DFT results

| crystal | space group | system | theory | result |
|---|---|---|---|---|
| Au₄GaBi₂Sb | P2/m | 121Sb Mössbauer spectrum | r2SCAN | δ(Sb) relative to InSb -1.49 mm/s; Sb quadrupole interaction eQV_zz -2.50 mm/s; zz component of the Sb electric-field-gradient tensor in its principal axis system 5.71 ×10²¹ V/m²; asymmetry parameter of the electric field gradient at Sb 0.48 |
| Ni3Sb4O6F6 | I-43m | 121Sb Mössbauer spectrum | r2SCAN | δ(Sb) relative to InSb -4.70 mm/s; Sb quadrupole interaction eQV_zz 17.08 mm/s; zz component of the Sb electric-field-gradient tensor in its principal axis system -39.0 ×10²¹ V/m²; asymmetry parameter of the electric field gradient at Sb 0.00 |
| La₃SbP₂ | Immm | 121Sb Mössbauer spectrum | r2SCAN+rVV10 | δ(Sb) relative to InSb 0.91 mm/s; Sb quadrupole interaction eQV_zz 0.95 mm/s; zz component of the Sb electric-field-gradient tensor in its principal axis system -2.16 ×10²¹ V/m²; asymmetry parameter of the electric field gradient at Sb 0.66 |
| Sr₄SbTe₂Br | I4/mmm | 121Sb Mössbauer spectrum | r2SCAN+rVV10 | δ(Sb) relative to InSb 1.52 mm/s; Sb quadrupole interaction eQV_zz 2.36 mm/s; zz component of the Sb electric-field-gradient tensor in its principal axis system -5.38 ×10²¹ V/m²; asymmetry parameter of the electric field gradient at Sb 0.00 |
| BiFeSbO6 | P-3 | 121Sb Mössbauer spectrum | r2SCAN | δ(Sb) relative to InSb 7.82 mm/s; Sb quadrupole interaction eQV_zz -1.84 mm/s; zz component of the Sb electric-field-gradient tensor in its principal axis system 4.20 ×10²¹ V/m²; asymmetry parameter of the electric field gradient at Sb 0.00 |
| Pd₃Pt₄Sb | I4/mmm | 121Sb Mössbauer spectrum | r2SCAN | δ(Sb) relative to InSb 1.45 mm/s; Sb quadrupole interaction eQV_zz 0.94 mm/s; zz component of the Sb electric-field-gradient tensor in its principal axis system -2.14 ×10²¹ V/m²; asymmetry parameter of the electric field gradient at Sb 0.00 |
| NaBi₂SbO₆ | R3 | 121Sb Mössbauer spectrum | r2SCAN | δ(Sb) relative to InSb 7.63 mm/s; Sb quadrupole interaction eQV_zz -0.77 mm/s; zz component of the Sb electric-field-gradient tensor in its principal axis system 1.76 ×10²¹ V/m²; asymmetry parameter of the electric field gradient at Sb 0.00 |
| Pd₈SbSe₂ | C2/m | 121Sb Mössbauer spectrum | r2SCAN | δ(Sb) relative to InSb 1.02 mm/s; Sb quadrupole interaction eQV_zz 1.93 mm/s; zz component of the Sb electric-field-gradient tensor in its principal axis system -4.40 ×10²¹ V/m²; asymmetry parameter of the electric field gradient at Sb 0.06 |
| RbHgSbCl₆ | P312 | 121Sb Mössbauer spectrum | r2SCAN+rVV10 | δ(Sb) relative to InSb -10.88 mm/s; Sb quadrupole interaction eQV_zz -0.02 mm/s; zz component of the Sb electric-field-gradient tensor in its principal axis system 0.054 ×10²¹ V/m²; asymmetry parameter of the electric field gradient at Sb 0.00 |
| ZrNiSb | P-6m2 | 121Sb Mössbauer spectrum | r2SCAN | δ(Sb) relative to InSb 2.89 mm/s; Sb quadrupole interaction eQV_zz -0.97 mm/s; zz component of the Sb electric-field-gradient tensor in its principal axis system 2.22 ×10²¹ V/m²; asymmetry parameter of the electric field gradient at Sb 0.00 |
| Ti₆SnSb | Amm2 | 121Sb Mössbauer spectrum | r2SCAN | δ(Sb) relative to InSb 2.74 mm/s; Sb quadrupole interaction eQV_zz -1.61 mm/s; zz component of the Sb electric-field-gradient tensor in its principal axis system 3.67 ×10²¹ V/m²; asymmetry parameter of the electric field gradient at Sb 0.55 |
| YTiSbO₆ | P312 | 121Sb Mössbauer spectrum | r2SCAN | δ(Sb) relative to InSb 8.28 mm/s; Sb quadrupole interaction eQV_zz -1.15 mm/s; zz component of the Sb electric-field-gradient tensor in its principal axis system 2.62 ×10²¹ V/m²; asymmetry parameter of the electric field gradient at Sb 0.00 |
| TlV₂SbO₈ | Pnma | 121Sb Mössbauer spectrum | r2SCAN | δ(Sb) relative to InSb 8.99 mm/s; Sb quadrupole interaction eQV_zz -0.54 mm/s; zz component of the Sb electric-field-gradient tensor in its principal axis system 1.24 ×10²¹ V/m²; asymmetry parameter of the electric field gradient at Sb 0.25 |
| MnPd₇Sb₂As₂ | I4/mmm | 121Sb Mössbauer spectrum | r2SCAN | δ(Sb) relative to InSb -1.55 mm/s; Sb quadrupole interaction eQV_zz 3.04 mm/s; zz component of the Sb electric-field-gradient tensor in its principal axis system -6.93 ×10²¹ V/m²; asymmetry parameter of the electric field gradient at Sb 0.00 |
| Ce₂SbON | I4̄m2 | 121Sb Mössbauer spectrum | r2SCAN | δ(Sb) relative to InSb 0.25 mm/s; Sb quadrupole interaction eQV_zz 4.27 mm/s; zz component of the Sb electric-field-gradient tensor in its principal axis system -9.75 ×10²¹ V/m²; asymmetry parameter of the electric field gradient at Sb 0.00 |
| MgCoSb | P4/nmm | 121Sb Mössbauer spectrum | r2SCAN | δ(Sb) relative to InSb 1.89 mm/s; Sb quadrupole interaction eQV_zz 4.59 mm/s; zz component of the Sb electric-field-gradient tensor in its principal axis system -10.5 ×10²¹ V/m²; asymmetry parameter of the electric field gradient at Sb 0.00 |
| Ti₆ZnSb | Pm3̄ | 121Sb Mössbauer spectrum | r2SCAN | δ(Sb) relative to InSb 2.77 mm/s; Sb quadrupole interaction eQV_zz 0.26 mm/s; zz component of the Sb electric-field-gradient tensor in its principal axis system -0.59 ×10²¹ V/m²; asymmetry parameter of the electric field gradient at Sb 0.11 |
| Ni₄GeSb | Cmcm | 121Sb Mössbauer spectrum | r2SCAN | δ(Sb) relative to InSb 2.42 mm/s; Sb quadrupole interaction eQV_zz -2.28 mm/s; zz component of the Sb electric-field-gradient tensor in its principal axis system 5.20 ×10²¹ V/m²; asymmetry parameter of the electric field gradient at Sb 0.06 |
| In₈SbAs₇ | F4̄3m | 121Sb Mössbauer spectrum | r2SCAN+rVV10 | δ(Sb) relative to InSb 0.80 mm/s; Sb quadrupole interaction eQV_zz 0.00 mm/s |
| La4SnSbN | Cmcm | 121Sb Mössbauer spectrum | r2SCAN+rVV10 | δ(Sb) relative to InSb 1.47 mm/s; Sb quadrupole interaction eQV_zz -2.17 mm/s; zz component of the Sb electric-field-gradient tensor in its principal axis system 4.95 ×10²¹ V/m²; asymmetry parameter of the electric field gradient at Sb 0.59 |
| FeSbO₂ | R3̄m | 121Sb Mössbauer spectrum | r2SCAN | δ(Sb) relative to InSb -4.65 mm/s; Sb quadrupole interaction eQV_zz -11.49 mm/s; zz component of the Sb electric-field-gradient tensor in its principal axis system 26.2 ×10²¹ V/m²; asymmetry parameter of the electric field gradient at Sb 0.00 |
| Rb4KCuSb2 | R-3m | 121Sb Mössbauer spectrum | r2SCAN+rVV10 | δ(Sb) relative to InSb 1.09 mm/s; Sb quadrupole interaction eQV_zz -0.05 mm/s; zz component of the Sb electric-field-gradient tensor in its principal axis system 0.104 ×10²¹ V/m²; asymmetry parameter of the electric field gradient at Sb 0.00 |
| SrPd₂Sb | Pnma | 121Sb Mössbauer spectrum | r2SCAN | δ(Sb) relative to InSb 1.98 mm/s; Sb quadrupole interaction eQV_zz -6.44 mm/s; zz component of the Sb electric-field-gradient tensor in its principal axis system 14.7 ×10²¹ V/m²; asymmetry parameter of the electric field gradient at Sb 0.40 |
| CsSbTeO₆ | P312 | 121Sb Mössbauer spectrum | r2SCAN | δ(Sb) relative to InSb 7.76 mm/s; Sb quadrupole interaction eQV_zz -1.98 mm/s; zz component of the Sb electric-field-gradient tensor in its principal axis system 4.52 ×10²¹ V/m²; asymmetry parameter of the electric field gradient at Sb 0.00 |
| Ni4BiSb12 | Im-3 | 121Sb Mössbauer spectrum | r2SCAN | δ(Sb) relative to InSb -1.83 mm/s; Sb quadrupole interaction eQV_zz -4.92 mm/s; zz component of the Sb electric-field-gradient tensor in its principal axis system 11.2 ×10²¹ V/m²; asymmetry parameter of the electric field gradient at Sb 0.91 |
| K2AuSbBr6 | P1 | 121Sb Mössbauer spectrum | r2SCAN+rVV10 | δ(Sb) relative to InSb -9.00 mm/s; Sb quadrupole interaction eQV_zz -1.39 mm/s; zz component of the Sb electric-field-gradient tensor in its principal axis system 3.17 ×10²¹ V/m²; asymmetry parameter of the electric field gradient at Sb 0.12 |
| Mn₂Am₃Sb₃O₁₄ | R3̄m | 121Sb Mössbauer spectrum | r2SCAN | δ(Sb) relative to InSb 7.82 mm/s; Sb quadrupole interaction eQV_zz 6.13 mm/s; zz component of the Sb electric-field-gradient tensor in its principal axis system -14.0 ×10²¹ V/m²; asymmetry parameter of the electric field gradient at Sb 0.13 |
| SbO₂(OH) | Fdd2 | 121Sb Mössbauer spectrum | r2SCAN | δ(Sb) relative to InSb 8.67 mm/s; Sb quadrupole interaction eQV_zz -9.55 mm/s; zz component of the Sb electric-field-gradient tensor in its principal axis system 21.8 ×10²¹ V/m²; asymmetry parameter of the electric field gradient at Sb 0.17 |
| BiSnSbO6 | P-31c | 121Sb Mössbauer spectrum | r2SCAN | δ(Sb) relative to InSb 7.87 mm/s; Sb quadrupole interaction eQV_zz -1.89 mm/s; zz component of the Sb electric-field-gradient tensor in its principal axis system 4.31 ×10²¹ V/m²; asymmetry parameter of the electric field gradient at Sb 0.00 |
| Ca₃Ga₃SbSi₂O₁₄ | P321 | 121Sb Mössbauer spectrum | r2SCAN | δ(Sb) relative to InSb 8.34 mm/s; Sb quadrupole interaction eQV_zz 1.64 mm/s; zz component of the Sb electric-field-gradient tensor in its principal axis system -3.75 ×10²¹ V/m²; asymmetry parameter of the electric field gradient at Sb 0.00 |
| C₂H₉Ag₂N₂S₃Sb | Pc | 121Sb Mössbauer spectrum | r2SCAN+rVV10 | δ(Sb) relative to InSb -1.96 mm/s; Sb quadrupole interaction eQV_zz 11.16 mm/s; zz component of the Sb electric-field-gradient tensor in its principal axis system -25.5 ×10²¹ V/m²; asymmetry parameter of the electric field gradient at Sb 0.15 |
| SrNbSbO6 | P-31c | 121Sb Mössbauer spectrum | r2SCAN | δ(Sb) relative to InSb 8.08 mm/s; Sb quadrupole interaction eQV_zz -0.41 mm/s; zz component of the Sb electric-field-gradient tensor in its principal axis system 0.94 ×10²¹ V/m²; asymmetry parameter of the electric field gradient at Sb 0.00 |